## La2AgAuO4 (P2), 2 + 2 superlattice
DFT-HSE06 results
average distance between Au and its 2 nearest neighbours: 2.041 Å
average distance between Ag and its 2 nearest neighbours: 2.125 Å